First-principles data

- C<sub>14</sub>H<sub>8</sub>S<sub>2</sub> (space group P2<sub>1</sub>/c): r²SCAN+D3(BJ) (remark: doubtful) hole conductivity effective mass (directional harmonic mean) 2.767 m_0
- SiN2 (space group Pa-3): GFN1-xTB (tight binding) hole conductivity effective mass (directional harmonic mean) 1.216 m_0
- Mg4CoSTe4 (space group I-4): mBEEF (remark: doubtful) hole conductivity effective mass (directional harmonic mean) 0.619 m_0
- double perovskite La<sub>2</sub>LiO<sub>6</sub>Ta, under 6 GPa pressure: r²SCAN (remark: doubtful) hole conductivity effective mass (directional harmonic mean) 1.440 m_0
- half-Heusler TiPtGe (space group F-43m), -0.75% uniaxial strain along [110]: GGA-PBEsol hole conductivity effective mass (directional harmonic mean) 0.665 m_0, strain energy 0.549 meV/atom, uniaxial stress σ (positive in tension) -1.344 GPa
- C<sub>8</sub>H<sub>12</sub> (space group C2/c), under 6 GPa pressure: LDA hole conductivity effective mass (directional harmonic mean) 4.427 m_0
- cubic potassium tantalum oxide: r²SCAN (remark: doubtful) hole conductivity effective mass (directional harmonic mean) 1.471 m_0
- CsTaCl<sub>6</sub> (cesium hexachlorotantalate(V)) (space group R-3): r²SCAN (remark: doubtful) hole conductivity effective mass (directional harmonic mean) 2.199 m_0
- HgB₂GeO₆ (space group R-3): GGA-PBEsol hole conductivity effective mass (directional harmonic mean) 1.715 m_0
- BeHg<sub>3</sub>S<sub>4</sub> (space group P-43m), under biaxial strain of +1.2% in the (001) plane: GGA-PBEsol hole conductivity effective mass (directional harmonic mean) 0.875 m_0, strain energy 1.135 meV/atom, mean biaxial stress (tension positive) 0.746 GPa
- C<sub>2</sub>N<sub>2</sub>Se<sub>3</sub> (space group Pnma): r²SCAN+D3(BJ) hole conductivity effective mass (directional harmonic mean) 1.300 m_0
- Sr3CoC3P2N (space group Pm): HSE06 (remark: doubtful) hole conductivity effective mass (directional harmonic mean) 1.204 m_0
- AgHgPS<sub>4</sub> (space group I-4), lattice parameters set to NaHgPS<sub>4</sub> values: BEEF-vdW hole conductivity effective mass (directional harmonic mean) 0.856 m_0
- GdAsO<sub>4</sub> (gadolinium orthoarsenate) (space group I4<sub>1</sub>/a), lattice parameters set to GdTaO<sub>4</sub> values: GGA-PBEsol (remark: doubtful) hole conductivity effective mass (directional harmonic mean) 2.060 m_0
- BaZrO<sub>3</sub> (BZO) (space group I4/mcm), applied [100]–[001] shear of +6.75%: WC (remark: doubtful) hole conductivity effective mass (directional harmonic mean) 2.014 m_0
- MgP<sub>2</sub>Pb (space group I-42d): GAM hole conductivity effective mass (directional harmonic mean) 0.244 m_0, median optical transition energy 2.875 eV